Calculated properties

With r2SCAN, we obtain for wurtzite AlN with Mg on 16.7% of the cation sites and Zr on 16.7% of the cation sites ((0001) film at -1% biaxial strain, one quasi-random Al32Mg8Zr8N48 cell, lowest unconstrained path found for polarization reversal in 48 formula units) (remark: not checked against measurements) a switching barrier of 62.7 meV per formula unit.
With RPBE//rev-vdW-DF2, we obtain for dissociation of adsorbed SiH3CH3 into SiH2CH3* and H* on Si-terminated MoSi2(112) (tetragonal phase) bearing 4.0 N(CH3)2 per nm² (1.24 nm² cell) (remark: the barrier may be too high, as the path starts above the reactants' lowest state; the saddle has no imaginary mode on a rigid slab; the barrier may be too low, as DFT didn't follow the whole path; the reactant is unbound in this method, so this means little) an activation barrier from the adsorbed reactant of 1.84 eV.
Calculations on Ir(C2H4) adsorbed on Ir(100) with rev-vdW-DF2 yield a net Bader charge on the adsorbate of 0.09 e, a work function change on adsorption (one adsorbate per 1.19 nm²) of -0.68 eV and a highest harmonic wavenumber of the adsorbate of 3112 cm-1.
With PBEsol, we obtain for Hf0.5Zr0.5O2 (polar orthorhombic, No. 29) doped with Al on 6.25% of cation sites and Cl on 3.12% of anion sites (stress-free, one quasi-random Hf15Zr15Al2O62Cl2 cell, single domain, axis 1 the long one and 3 along the polarization as counted from fluorite) (remark: not checked against measurements) an elastic constant C11 of 288 GPa, an elastic constant C22 of 359 GPa, an elastic constant C33 of 356 GPa, an elastic constant C23 of 118 GPa, an elastic constant C13 of 78 GPa and an elastic constant C12 of 113 GPa.
Calculations on the aqueous cleavage of the Ge-O bond of Ge(GeH3)3-OGeH3 (a cluster model of germanium's native oxide) by HF with H3O⁺ (3 further explicit waters, etchant at 1 mol/L, its parts already together, associative path) with ωB97M-V/SMD//B3LYP-D4 (remark: this method missed its lab check) yield a Gibbs energy of the first transition state relative to the separated reactants (Ge-F forms and H transfer, 25 °C) of 8.9 kJ/mol, a Gibbs energy of the intermediate relative to the separated reactants (adduct, 25 °C) of -1.4 kJ/mol and a Gibbs energy of the product complex relative to the separated reactants (25 °C) of -6.4 kJ/mol.
Calculations on an extra Au atom in hydrogenated amorphous silicon nitride (SiN:H) with 20% H (charge +3, Fermi level at mid-gap, mean over cells' lowest sites) with HSE06 on r2SCAN geometries (remark: not checked against measurements; the glass is a bond-switching model; the guest binds to a flaw of the glass in some cells) yield a solution energy (against a free Au atom) of 2.50 eV.
With PBEsol, we obtain for the band of the bend of GeH bonded to three Ge (6 modes per cell) at the reacting site after the step O-H* + HfCl4 → O-HfCl3* + HCl on Ge(100)-(2×1) with 0.5 ML OH and 0.5 ML H (one of each on every dimer, OH all on one side of the row) (1.3 nm² cell) (remark: not checked against measurements; the product may have lower forms) an infrared intensity (per cell, field normal to the surface) of 5.4 km/mol.
Calculations on the band of the O-H stretch of hydrogen-bonded OH bonded to Si (one mode per cell) at the reacting site after the step O-SiMe3* + AlCl3 → O-AlCl2* + SiMe3Cl (earlier: SiMe3(NMe2) binds at O-H and loses NMe2 as HNMe2) on hydroxylated α-cristobalite SiO2(101) (single silanols, 4.9 OH/nm²) (1.6 nm² cell) with PBEsol (remark: the product may have lower forms) yield a mean length of the stretching bonds of 0.988 Å.
Calculations on the reaction O-SiH2(NHtBu)* + H2O → O-SiH2(OH)* + tBuNH2 (co-reactant's ligand exchange; following O-H* + SiH2(NHtBu)2 → O-SiH2(NHtBu)* + tBuNH2; the grafted Si is bonded to one O of the surface) on (0001) surface of α-Al2O3, hydroxylated with 15.3 bridging OH per nm² (1.37 nm² cell) with transition-state theory on HSE06-D3(BJ)//r2SCAN+rVV10 (remark: r2SCAN+rVV10 missed its lab check on barriers) yield a log10 of the rate of crossing the barrier in s⁻¹ (from the gas at 1 Torr, per free site, 100 °C) of -5.5, a log10 of the rate of crossing the barrier in s⁻¹ (from the gas at 1 Torr, per free site, 200 °C) of -4.0, a log10 of the rate of crossing the barrier in s⁻¹ (from the gas at 1 Torr, per free site, 300 °C) of -3.0, a log10 of the rate of crossing the barrier in s⁻¹ (from the gas at 1 Torr, per free site, 400 °C) of -2.3, a log10 of the rate constant of crossing the barrier in s⁻¹ (from the adsorbed state, 100 °C) of -2.6 and a log10 of the rate constant of crossing the barrier in s⁻¹ (from the adsorbed state, 200 °C) of 0.4.
With TASK on r2SCAN geometries, we obtain for InAlP2 (P-4m2) with 6.25% O substitution for P (1.4×10²¹ cm⁻³) (ordered alloy, periodic array of neutral dopants, at the undoped r2SCAN lattice, no spin-orbit coupling) (remark: not checked against measurements; one dopant per cell can't show mixed charge states) a number of free carriers per dopant in the host's bands of 0.00.
Calculations on N on Si's site near the interface of pseudomorphic Si0.75Ge0.25 on Si(001) (7.2 Å into the Si from interface 1, at a site bonded to 4 Si) with r2SCAN (remark: one site in one model; the same calculation in HSE06 missed its lab check) yield an effective correlation energy U (charge 0) of 0.49 eV.
Calculations on tetragonal (P42/nmc) ZrO2 co-doped with 3.12 at.% Ga and 3.12 at.% V (cation basis) (stress-free, one quasi-random Zr30GaVO64 cell) with HSE06 on r2SCAN+rVV10 geometries (remark: not checked against measurements) yield a highest filled level relative to the polar Pca21 phase's (aligned at the anions) of -0.17 eV and a lowest empty level relative to the polar Pca21 phase's (aligned at the anions) of 0.56 eV.